At the HSE06 (partly with r2SCAN force constants) + T-matrix and Boltzmann transport level, substitutional cadmium on the silicon site in 3C-silicon carbide (space group F4̄3m) (defect conc. 1E20/cm3, q = +1, 3 unpaired e⁻, excl. free-carrier scattering) (remark: the same calculation in r2SCAN missed its lab check on dopants that give free carriers; the defect's scattering is probably a little low; leaves out scattering by the defect's spin or reorientation; may not be converged in the phonon mesh; from a small supercell, whose images affect the defect strongly) shows a lattice thermal conductivity reduction at 300 K of 64 % and an increase in thermal resistivity at 300 K of 3.2 m K/kW.
At the r2SCAN + T-matrix and Boltzmann transport level, the carbon monovacancy (V_C) in cubic diamond (carbon) (defect charge +2, concentration 1e20 cm⁻³, carrier-phonon scattering not included) (remark: this method missed its lab check on dopants that give free carriers; a lower structure may have been missed; this charge state may not be the stable one) shows a lattice thermal conductivity reduction at 300 K of 73 % and an increase in thermal resistivity at 300 K of 1.1 m K/kW.
According to PBEsol (partly with r2SCAN force constants) + T-matrix and Boltzmann transport, substitutional germanium on the magnesium site in rock-salt magnesium oxide (charge q = 0, n_def = 1×10²⁰ cm⁻³) (remark: the same calculation in r2SCAN missed its lab check) has a lattice thermal conductivity reduction at 300 K of 24 % and an increase in thermal resistivity at 300 K of 5.8 m K/kW.
At the HSE06 (partly with r2SCAN force constants) + T-matrix and Boltzmann transport level, a lithium interstitial defect in wurtzite aluminum nitride (space group P6₃mc) (+1 charge state, 1 × 10²⁰ defects per cm³, excluding scattering by free carriers, isotropic average) (remark: the same calculation in r2SCAN missed its lab check on dopants that give free carriers; the defect's scattering is probably a little low) shows a lattice thermal conductivity reduction at 300 K of 29 % and an increase in thermal resistivity at 300 K of 1.2 m K/kW.